Simulation summary

According to HISS, carbon in an interstitial position in cubic gallium(III) arsenide (net spin 2 μB at charge 0 and 1 μB at charge -1) (remark: the spin is unsure; one vibration describes it poorly; such values missed their lab check) has a Huang Rhys factor (charge 0, from the geometry of charge -1) of 46, an effective phonon energy (charge 0, along the 0/-1 configuration coordinate) of 9 meV, a Huang Rhys factor (charge -1, from the geometry of charge 0) of 30, an effective phonon energy (charge -1, along the 0/-1 configuration coordinate) of 16 meV and an emission width at 0 K (hole capture at charge -1) of 0.15 eV.

According to rev-vdW-DF2//r2SCAN+rVV10, the removal of one surface atom as PdCl2(g) on bare Pd(100) following chlorine adsorption, 13.2 × 10¹⁴ cm⁻² Cl added (1.21 nm² cell) (remark: not checked against measurements; a rebuilt layer, which a real surface needn't reach; an upper bound; its electronic state is in doubt; r2SCAN+rVV10's magnetism here may be an artefact) has a removal energy (at the easiest site found, with any ligands taken from the surface) of 2.87 eV.

At the DD-r2SCAN level, the oxygen–sulfur complex (O_i–S_Si) in diamond cubic silicon (in its lowest form at each charge) shows a lowest principal value of the elastic dipole (positive if it expands the crystal) (charge 0) of -7.4 eV, a middle principal value of the elastic dipole (positive if it expands the crystal) (charge 0) of 2.1 eV and a highest principal value of the elastic dipole (positive if it expands the crystal) (charge 0) of 13.3 eV.

According to hybrid DFT (HSE06), an O vacancy with added 2 F near the interface of amorphous La2O3 on amorphous HfO2 (0.5 Å into the amorphous HfO2 from interface 1) (remark: one site in one model; a lower structure may be missing; includes a wider rearrangement of the stack; its depth differs with its charge; not checked against measurements) has a binding energy (positive if bound) relative to 2 separate atoms of interstitial F 5.8 Å into the amorphous HfO2 (Fermi level at the VBM of amorphous La2O3) of 7.41 eV.

According to optB86b-vdW on r2SCAN geometries, Sb solute in WC (tungsten carbide) in P-6m2, No. 187 (rich limits set by the pure elements or spontaneous vacancies, ignoring other compounds) (remark: not checked against measurements) has an equilibrium activation energy of diffusion as an interstitial, from its most stable site (W-rich) of 10.81 eV and an equilibrium activation energy of diffusion as an interstitial, from its most stable site (C-rich) of 11.30 eV.

At the r2SCAN-D4/SMD//B3LYP-D4 level, aqueous Si–O hydrolysis (cluster: Si(OH)2F-OSiH3, model for: SiO2, reagent: H2O, assisting species: H3PO4) (3 further explicit waters, etchant at 1 mol/L, associative path) (remark: this method missed its lab check) shows a Gibbs energy of the reactant complex relative to the separated reactants (25 °C) of 5.8 kJ/mol.

At the HSE06-D3(BJ)//r2SCAN+rVV10 with a ωB97M-V cluster correction level, the etch step (*Ge)GeBr3 + HBr(g) → *GeH + GeBr4(g) (HBr breaking the last Ge-Ge back bond; once the site has reacted with 2 Br2) on Ge(100)-2×1 with the dangling bond of every dimer atom saturated by one Br (1.28 nm² cell) (remark: r2SCAN+rVV10 missed its lab check on barriers; a barrierless path may exist; a higher saddle may lie on the way; includes the strain of a crowded layer; may include the relief of strain in an etched pit; other bonds change too; the saddle covers only a later part of the step; the saddle covers only part of the step) shows a reverse barrier (from the adsorbed products) of 2.59 eV.

According to optB88-vdW//rev-vdW-DF2, HCOOH* dissociation to COOH* + H* on CO/Ir(211) with 9.1 CO species/nm² (1.09 nm² cell) (remark: the same calculation in rev-vdW-DF2 missed its lab check on clean surfaces' barriers; the clean surface's value is doubtful) has an energy of the transition state less that on the clean surface, both relative to the gas of 1.09 eV.

At the hybrid DFT (HSE06) level, zirconium-site cerium in HfZrO4 (HZO) in P-1, No. 2 (an ordered alloy, with the pure elements as reservoirs) (remark: a hybrid suits this metal reservoir poorly; not checked against measurements) shows a formation energy with Fermi level in mid gap of 0.42 eV, a most stable charge with Fermi level in mid gap of 0.00 e, a formation energy with Fermi level at valence band top (charge 0) of 0.42 eV and a formation energy with Fermi level at valence band top (charge -1) of 4.00 eV.

According to HSE06 on r2SCAN geometries, Co interstitial in a-ZrO2 (charge +2, mean over cells) (remark: not checked against measurements; a learned potential made the glass; a lower path may be missing) has a barrier to migrate 10 Å from its lowest site of 2.91 eV.

At the LAK on r2SCAN geometries level, bulk GaN (P63mc) in which scandium occupies 2.78% of the gallium positions (impurity density 1.2×10²¹ cm⁻³) (periodic array of neutral dopants, at the undoped r2SCAN lattice, no spin-orbit coupling) (remark: not checked against measurements) shows a number of free carriers per dopant in the host's bands of 0.00.

According to r2SCAN+rVV10 on r2SCAN geometries, Ru interstitial in a-La2Hf2O7 (Fermi level at mid-gap) (remark: not checked against measurements; a learned potential made the glass) has a most stable charge state of 1 e.